InSc₂YN₄ (C2/m) was studied in GGA-PBEsol, where its average electron effective mass equals 0.42 m_0.
Within GGA-PBEsol, Ti2N2S (Cmc21) is found to have an average electron effective mass of 0.97 m_0.
Within GGA-PBEsol, K3Ag2AuAs2 (C2/m) is found to have an average electron effective mass of 0.22 m_0.
Within r²SCAN, Na₂Sb₂SeS₃ (Pm) is found to have an average electron effective mass of 0.26 m_0.